Simulation summary

At the transition-state theory on rev-vdW-DF2//r²SCAN+rVV10 level, the reaction Ru(tmm)(CO)3 → Ru(tmm)(CO)2* + CO* (Ru(tmm)(CO)3 = tricarbonyl(trimethylenemethane)ruthenium) at a full inhibitor layer of octylphosphonic acid (bound by OctPO3H2 → PC8H18O3* + ½ H2; 5.7 per nm²), less one molecule per cell, on clean Ru(0001) (1.57 nm² cell, gas at 10 Pa) (remark: not checked against measurements; from a constrained structure, not a true saddle; the final products' energy is unknown; the inhibitors move aside, over an unknown barrier; the reference layer relaxed to a lower form; with estimated vibrations) shows a log10(r$_{net}$ / s⁻¹) per site at 150 °C, competing reactions neglected of -57.5, a log10(r$_{net}$ / s⁻¹) per site at 250 °C, competing reactions neglected of -46.7 and a log10(r$_{net}$ / s⁻¹) per site at 350 °C, competing reactions neglected of -39.4.
According to transition-state theory on rev-vdW-DF2//r²SCAN+rVV10, the reaction RuCpEt(CO)2 → Ru(C5H5)(CO)2* + Et* (RuCpEt(CO)2 = dicarbonyl(cyclopentadienyl)(ethyl)ruthenium) on wurtzite CoO(0001) with 5.7 bridging OH per nm² (a model of cobalt's native oxide) (1.40 nm² cell, gas at 10 Pa) (remark: this method missed its lab check on sticking probabilities; a lower path may exist; the saddle may be that of another motion; this method nearly closes the oxide's gap; with estimated vibrations) has a log10 of the surface reaction rate constant relative to the adsorbed state, k in s⁻¹, T = 250 °C of -2.1.
According to HSE06-D3(BJ)//r²SCAN+rVV10, the reaction O-H* + Ru(EtCp)2 → O-Ru(EtCp)* + EtCpH (Ru(EtCp)2 = bis(ethylcyclopentadienyl)ruthenium) on hydroxylated monoclinic HfO2(-111), with 2.3 terminal OH and 2.3 bridging OH per nm² (1.31 nm² cell) (remark: not checked against measurements) has an E(adsorbed products) − E(separated reactants) of 0.39 eV, a reaction energy from the separated reactants to the separated products of 1.99 eV, a ΔE$_{rxn}$ (separated reactants → separated products, surface annealed) of 1.66 eV and a gaseous product desorption energy of 1.60 eV.
At the transition-state theory on rev-vdW-DF2//r²SCAN+rVV10 level, the reaction [C8H18O3P]* + Ru(tmm)(CO)3 → [C8H18O3P]Ru(tmm)(CO)2* + CO (Ru(tmm)(CO)3 = tricarbonyl(trimethylenemethane)ruthenium) at a full inhibitor layer of octylphosphonic acid (bound by OctPO3H2 + OH* → PC8H18O3* + H2O; 4.1 per nm²), less one molecule per cell, on amorphous SiO$_{2}$ with 4.1 OH/nm² (1.45 nm² cell, gas at 10 Pa) (remark: not checked against measurements; an unconfirmed saddle; one patch of a glass that a learned potential made; the reference layer relaxed to a lower form; the slab has a lower form; with estimated vibrations) shows an Arrhenius activation energy of the surface reaction starting from the adsorbed state at 250 °C of 2.21 eV, a log10 of the surface reaction rate constant relative to the adsorbed state, k in s⁻¹, T = 250 °C of -9.4, a log10(k$_{rev}$/s⁻¹) at 250 °C of 10.7 and a log10 γ (γ = reaction probability per collision) at 250 °C of -23.0.
According to rev-vdW-DF2//r²SCAN+rVV10, the reaction MoCl5 → MoCl4* + Cl* at a full inhibitor layer of acetone (bound by acetone → C3H5O* + ½ H2; 3.4 per nm²), less one molecule per cell, on clean (100) surface of TiN (1.78 nm² cell) (remark: not checked against measurements; from a constrained structure, not a true saddle) has a ΔE‡ relative to the separated reactants of -2.59 eV, a reaction barrier from the adsorbed state of 0.86 eV and a transition-state energy difference between the inhibited and uninhibited surfaces (inhibited − uninhibited, each at its best site) of 2.24 eV.
At the transition-state theory on rev-vdW-DF2//r²SCAN+rVV10 level, the reaction [C6H5N]H* + Al(iBu)3 → [C6H5N]Al(iBu)2* + isobutane (Al(iBu)3 = triisobutylaluminium) at a full inhibitor layer of aniline (bound by aniline → C6H6N* + ½ H2; 5.4 per nm²) on clean Cu(111) (1.48 nm² cell, gas at 10 Pa) (remark: not checked against measurements; a lower path may exist; from a constrained structure, not a true saddle; the final products' energy is unknown; with estimated vibrations) shows a log10(r$_{net}$ / s⁻¹) per site at 150 °C, competing reactions neglected of -71.7, a log10(r$_{net}$ / s⁻¹) per site at 250 °C, competing reactions neglected of -58.5 and a log10(r$_{net}$ / s⁻¹) per site at 350 °C, competing reactions neglected of -49.4.
At the transition-state theory on optB88-vdW//r²SCAN+rVV10 level, MoOF4 adsorbed on a full inhibitor layer of butanethiol (bound by BuSH → C4H9S* + ½ H2; 6.1 per nm²), less one molecule per cell, on clean W(110) (1.48 nm² cell) (remark: not checked against measurements; it binds more strongly between the inhibitors; the adsorbed precursor is ionized, so this holds only at about one per cell; the reference layer relaxed to a lower form; with estimated vibrations) shows a molecular desorption activation energy from the local Arrhenius slope at 400 °C of 1.52 eV, a log10 of the molecular desorption rate constant in s⁻¹ at 250 °C of 1.2, a log10 of the molecular desorption rate constant in s⁻¹ at 400 °C of 4.5 and a log10 of the molecular desorption rate constant in s⁻¹ at 550 °C of 6.6.
At the r²SCAN+rVV10 level, the reaction Ru(tmm)(CO)3 → Ru(tmm)(CO)2* + CO* (Ru(tmm)(CO)3 = tricarbonyl(trimethylenemethane)ruthenium) on clean (100) surface of TiC (1.21 nm² cell) (remark: this method missed its lab check on barriers; a lower, reacted state exists) shows a reaction barrier from the adsorbed state of 0.76 eV.